Calculated properties

Compound & Space group & Case & Functional & Ionisation energy [eV] \\
\hline
HfPTe & Immm & (100) surface, 10.8 Å film & HSE06 & 4.7 \\